Calculated properties

- monoclinic HfO2 [P21/c], Sr on Hf's site: hybrid DFT (HSE06) net spin moment at charge -2 0 μB